Computed values

Crystal	Space group	Case	Theory	Remark	Result
gamma-Y2Si2O7	P21/c	Ge_Si, 1 out of 8	hybrid DFT (HSE06)	-	cell length a 4.738 angstrom; b-axis length 10.84 angstrom; length of lattice vector c 5.603 angstrom; average of the 4 shortest interatomic distances from the doping site 1.736 angstrom; atomic volume change ΔΩ/Ω_0 0.903 %
cubic ZnTe	F-43m	Hf_Zn, with 25% hafnium	DFT-PBEsol	doubtful: the moment doesn't fit the electron count, so bands are partly filled on this k-mesh	total spin magnetic moment of the cell 1.531 μB; largest single-site spin moment (m_max) 0.621 μB
hexagonal Sc3AlN2	P63/mmc	P_N, 1 out of 16	hybrid DFT (HSE06)	-	substitution energy E_sub 2.9 eV
(100) tetragonal Sc4CS3 surface	I4/mmm	film 5.0 angstroms in thickness	DFT (r2SCAN)	-	nearest-neighbor distance averaged over all atoms 2.358 angstrom; slab thickness d between the centres of the outermost atoms 3.366 angstrom; minimum atomic pair distance r_min 2.116 angstrom
monoclinic In2Ga2TeSe2S	Pm	-	HSE06+D3(BJ)	-	calculated band gap 1.3 eV
BaAgSn	P4/nmm	-	DFT-PBEsol	-	heat of formation -0.5 eV/atom
(100) tetragonal RbKSc2As2O surface	I4mm	film 8.7 angstroms in thickness	SevenNet-l3i5 (machine-learned potential)	-	surface energy γ 0.5 J/m2
BaPdCuGa2	Cmme	Au substituting for Pd, 1 in 6	DFT (r2SCAN)	-	cell length a 6.282 angstrom; b-axis length 6.237 angstrom; length of lattice vector c 10.84 angstrom; average of the 4 shortest interatomic distances from the doping site 2.587 angstrom; atomic volume change ΔΩ/Ω_0 0.463 %
(110) monoclinic Gd2Ge2O7 surface	C2/m	film 16.6 angstroms in thickness	r2SCAN+SOC	-	largest single-site spin moment (m_max) 6.732 μB; largest single-atom μ_orb (magnitude) 0.005 μB
tetragonal Cs2IrCl4Br2	I4/mmm	-	MACE-MPA-0 (machine-learned potential)	without LO-TO splitting	highest optical phonon frequency at Γ 288 1/cm
monoclinic Sn2Ge3Si7	Cm	-	hybrid DFT (HSE06)	-	calculated largest gap near E_F 0.774 eV; calculated E_LUMO − E_HOMO 0.774 eV
rhombohedral Sr2Ir3Rh	R-3m	Na_Sr, 1 out of 8	PET-OMat-S (machine-learned potential)	-	substitution energy E_sub 1.3 eV
hexagonal Ta3Nb5N8	P-6m2	C_N (site 1 of 4), with 12.5% carbon	DFT (r2SCAN)	-	cell length a 2.978 angstrom; length of lattice vector c 22.27 angstrom; average of the 6 shortest interatomic distances from the doping site 2.183 angstrom; atomic volume change ΔΩ/Ω_0 0.542 %
orthorhombic Li2MnBr4	Cmmm	Zn_Li, 1 out of 8	DFT (r2SCAN)	doubtful	substitution energy E_sub 3.5 eV
(11-20) hexagonal Sc2SeS surface	P63/mmc	film 5.5 angstroms in thickness	DFT-PBEsol	-	surface energy γ 1.2 J/m2
triclinic In2Ga2P3Sb	P1	Zn_Ga (site 2 of 2), 1 out of 8	r2SCAN+D3(BJ)-ATM	doubtful	total spin magnetic moment of the cell 0.448 μB; largest single-site spin moment (m_max) 0.054 μB
In7GaSe8	-	neutral Se vacancy (site 1 of 4) in a sheet, 32-atom cell, from the pure elements	hybrid DFT (HSE06)	doubtful: it includes the strain energy of another functional's geometry	ΔE_f 2.9 eV
cubic RhPtNiGa	F-43m	Mn_Pt, 1 out of 8	DFT-PBEsol	-	DOS within ~0.4 eV of E_F 1.066 states/eV per atom; spin polarization around the Fermi energy -36.05 %; total spin magnetic moment of the cell 10.13 μB; largest single-site spin moment (m_max) 3.227 μB
(100) orthorhombic Ag3CuIn surface	Pnma	film 3.5 angstroms in thickness	r2SCAN+D3(BJ)-ATM	-	DOS within ~0.2 eV of E_F 0.437 states/eV per atom
Hf2TaSn2Se10	C2/m	neutral Sn interstitial, 45-atom cell	HISS	doubtful: the cells may differ in a second way, such as a distortion that only some of them made, so their differences needn't come from the stated change	DOS within ~0.4 eV of E_F 0.149 states/eV per atom
YCoSb2	P4/nmm	(101) surface, 7.8 Å film	v2-sregTM	-	work function Φ 4.4 eV
cubic Hf4Ta4Mn7Ru	P-43m	-	DFT-PBEsol	-	heat of formation -0.3 eV/atom
(10-10) hexagonal HfRhGe surface	P-62m	film 17.0 angstroms in thickness	PET-OMat-S (machine-learned potential)	-	surface energy γ 2.0 J/m2
MoSCl3	P-1	-	r2SCAN+D3(BJ)	-	cell length a 6.407 angstrom; b-axis length 8.780 angstrom; length of lattice vector c 9.590 angstrom
rhombohedral La8As3PSe4	R-3m	neutral H_i, 32-atom supercell, referenced to the pure elements	DFT (LDA)	doubtful: it includes the strain energy of another functional's geometry	ΔE_f -0.2 eV
(100) monoclinic RbSiH3 surface	P21/m	film 13.8 angstroms in thickness	HISS+SOC	-	calculated smallest valence-to-conduction band gap at the same k-point 3.590 eV
orthorhombic Ni2CuAgSn2	Amm2	-	DFT (r2SCAN)	-	cell length a 4.213 angstrom; b-axis length 5.556 angstrom; length of lattice vector c 8.872 angstrom; ρ 8.415 g/cm3; nearest-neighbor distance averaged over all atoms 2.534 angstrom; mean separation ⟨d⟩ between tin and its 6 closest neighbors 2.644 angstrom
tetragonal Hf2ZnIn	P4/mmm	-	HISS	doubtful	average electron speed at the Fermi level 3.981 10⁵ m/s
tetragonal Ru3FeGa2	P4/mmm	Cd_Ga, 1 out of 8	PET-OMat-S (machine-learned potential)	-	substitution energy E_sub 1.9 eV
(11-20) rhombohedral Sn2Ge3SeTe4 surface	R3m	film 8.7 angstroms in thickness	hybrid DFT (HSE06)	-	surface energy γ 0.2 J/m2
triclinic AlGe9Si2	P1	short dopant–dopant distance	mBEEF	doubtful: it includes the strain energy of another functional's geometry	E_int of the pair (< 0 for attraction) 0.179 eV
monoclinic ZrTiSe4	P2/m	Mo_Zr, 1 out of 4	r2SCAN+rVV10	-	DOS within ~0.4 eV of E_F 0.251 states/eV per atom; spin polarization around the Fermi energy 44.14 %; total spin magnetic moment of the cell 2.339 μB; largest single-site spin moment (m_max) 1.689 μB